First-principles data

Compound; Case; Method; Remark; B 1s XPS chemical shift relative to the defect-free host [eV]
c-BN; oxygen-hydrogen pair (O_N–H_i), charge 0, atom: B with 1 H at 1.11 Å and 3 N at 1.54 Å, 1.1 Å from the defect; HSE06 ΔSCF on r2SCAN geometries; such values missed their lab check, which had only other elements; -1.59